Calculated properties

Compound; Symmetry; Case; Functional; Remark; Result
NbPtSi; Pnma; (1 1 0) facet, 4.9 Å thick film; DFT (PBEsol); -; surface energy σ 2.34 J/m2
Nb2Cr3Al; R-3m; neutral Nb-on-Cr antisite, 24-atom cell, from the pure elements; r2SCAN meta-GGA; -; defect formation enthalpy ΔH_f 0.42 eV
Hf2Zr2GaSi; C2; -; PET-MAD-S 1.6 (machine-learned potential); -; bulk modulus B 104 GPa
Ti2Rh4Ni2B; I4/mmm; (1 0 1) facet, 13.2 Å thick film; DFT (PBEsol); -; near-Fermi-level density of states (DOS, window half-width ≈ 0.2 eV) 0.855 states/eV per atom
LiZnPO4; I-4; (100) surface, 4.7 Å film; HSE06 hybrid DFT; -; surface energy σ 0.65 J/m2
Ti4Co; I4/m; Fe on the Co site, site fraction 1/5; r2SCAN meta-GGA; -; substitution energy 0.33 eV
Ta5Ti3C8; R3m; P on the C site (site 2 of 8), with 12.5% phosphorus; HISS; -; near-Fermi-level density of states (DOS, window half-width ≈ 0.4 eV) 0.277 states/eV per atom
Be2Mg4TeSe2S3; Cm; -; HSE06 hybrid DFT; -; "crystal density 3.068 g/cc; mean distance to the closest neighbouring atom 2.361 angstrom; cell length a 20.92 angstrom; unit cell dimension b 3.962 angstrom; lattice constant c 6.861 angstrom; conventional unit-cell parameter β 108.9 °"
LaCoNiAs2; Cmme; Si on the As site (4-fold site), site fraction 1/12; HSE06 hybrid DFT; -; substitution energy 0.42 eV
CrTiZrN3; I4mm; -; PBEsol+DMFT; -; "maximum long-time d-shell magnetic moment in the paramagnetic phase 2.612 μ_B; max. d-shell μ_inst 2.987 μ_B"
BaSnS3; Pnma; (0 0 1) facet, 21.8 Å thick film; DFT-LDA; -; ionization potential (IP) 4.63 eV
Ca2Pt2Sn; Immm; -; DFT (PBEsol); without LO-TO splitting; maximum zone-center phonon frequency (no LO-TO splitting) 205 cm⁻¹
Ca2Mg3Y; P4/mmm; (1 1 0) facet, 5.4 Å thick film; DFT (PBEsol); doubtful; near-Fermi-level density of states (DOS, window half-width ≈ 0.2 eV) 1.069 states/eV per atom
BiSb3S3Te3; Pm; two-dimensional crystal, 1 monolayer; r2SCAN+D3(BJ); doubtful; ionization potential (IP) 5.37 eV
Zn2Cr3AlSe8; R-3m; -; SOGGA; -; maximum atom-resolved spin moment 2.948 μ_B
Y3Rh2In; P4/mmm; (110) surface, 4.8 Å film; r2SCAN meta-GGA; -; work function Φ 3.34 eV
AuIn3SnSb; Pmm2; Zn on the Sn site, site fraction 1/4; HSE06 hybrid DFT; -; near-Fermi-level density of states (DOS, window half-width ≈ 0.4 eV) 0.374 states/eV per atom
Ta2Ni2GeSi; Pmc21; (0 1 0) facet, 14.1 Å thick film; DFT (PBEsol); -; work function Φ 4.33 eV
Ir3B2; Fdd2; neutral missing Ir atom (site 2 of 2), periodic cell with 30 atoms; r2SCAN+SOC; -; near-Fermi-level density of states (DOS, window half-width ≈ 0.4 eV) 0.526 states/eV per atom
YNiAu; P21/c; (0 0 1) facet, 10.3 Å thick film; HSE06 hybrid DFT; -; work function Φ 3.77 eV
In3AsSb2; P1; Mg on the In site (next to 3 As, 2 In and 1 Sb), site fraction 1/18; HSE06 hybrid DFT; doubtful: it includes the strain energy of another functional's geometry; substitution energy -0.85 eV
Y4AlS3; Cmmm; neutral Al vacancy, 32-atom cell; r2SCAN+SOC; -; near-Fermi-level density of states (DOS, window half-width ≈ 0.4 eV) 0.391 states/eV per atom
Pt3B2; R-3c; C on the B site, site fraction 1/16; DFT (PBEsol); -; substitution energy 2.99 eV
K7NbAs4; Pmn21; Sr on the K site (3-fold site), site fraction 1/14; r2SCAN+D3(BJ)-ATM; -; "total magnetization of the cell 1 μ_B; maximum atom-resolved spin moment 0.153 μ_B"